Calculated properties

Q: What does LDA give for monoclinic InB₅N₆ (Cm, monoclinic) (remark: doubtful: it includes the strain energy of another functional's geometry)?
A: The formation energy from the elements is -1.26 eV/atom.

Q: What does PBE+D3(BJ) give for monoclinic AlGa₃PAs₃ (Cm, monoclinic) (remark: doubtful: it includes the strain energy of another functional's geometry)?
A: The formation energy from the elements is -0.35 eV/atom.

Task: estimate the SevenNet-l3i5 (machine-learned potential) result for anti-Ruddlesden-Popper Sr₄Sb₂O.
Answer: formation energy from the elements -1.59 eV/atom

Task: estimate the MACE-MPA-0 (machine-learned potential) result for Ta2RuN3 (P3).
Answer: formation energy from the elements -0.63 eV/atom

Q: What does GGA-PBE give for pyrochlore Lu2Ge2O7 (Fd-3m) (remark: doubtful: it includes the strain energy of another functional's geometry)?
A: The formation energy from the elements is -2.51 eV/atom.

Q: What does SevenNet-l3i5 (machine-learned potential) give for L12 PtPd₃?
A: The formation energy from the elements is -0.03 eV/atom.

In experiments on TiC (NaCl type, Fm-3m), the formation enthalpy is -185 kJ/mol (298 K).
Task: estimate the LDA result for TiC (P63/mmc).
Answer: formation energy from the elements -0.66 eV/atom

Q: What does MACE-MPA-0 (machine-learned potential) give for orthorhombic NiFe₂Co (Pmm2, orthorhombic)?
A: The formation energy from the elements is 0.03 eV/atom.

Q: What does PBE+U give for orthorhombic HfEuSSe₂ (Pnma, orthorhombic)?
A: The formation energy from the elements is -1.95 eV/atom.

Q: What does r²SCAN give for Ag2AuBi (F-43m)?
A: The formation energy from the elements is 0.14 eV/atom.

Q: What does GGA-PBE give for hexagonal NiHI (P6₃/mmc, hexagonal)?
A: The formation energy from the elements is 0.07 eV/atom.

Task: estimate the PET-MAD-S 1.6 (machine-learned potential) result for InGaNAs (P3m1).
Answer: formation energy from the elements 0.10 eV/atom